LaAl3C3 (space group Pnma) by DFT-HSE06 -> calculated energy gap 0.45 eV
wadsleyite (Mg$_2$SiO$_4$) by DFT-HSE06 -> calculated energy gap 6.65 eV; vs expt.: Mg2SiO4 (forsterite, Pnma): optical gap 7.5 eV (single crystal, onset of absorption, possibly excitonic, band gap may be higher, optical transmission)
Ca$_2$MnVO$_6$ (space group P2$_1$/c, no. 14) by DFT-r2SCAN -> calculated energy gap 0.00 eV
KNbO$_2$ (space group Cm, no. 8) by DFT-r2SCAN -> calculated energy gap 1.18 eV
AlTa$_4$S$_8$ (space group R3m, no. 160) by DFT-r2SCAN -> calculated energy gap 0.00 eV
MoBiCaNaO6 (space group #4) by DFT-r2SCAN -> calculated energy gap 2.31 eV
Sc$_2$Ti$_2$C$_3$ (space group C2/m, no. 12) by DFT-r2SCAN -> calculated energy gap 0.00 eV
PbY$_5$Al$_{12}$N$_{18}$ (space group Pm, no. 6), non-spin-polarized by r2SCANh -> calculated energy gap 1.26 eV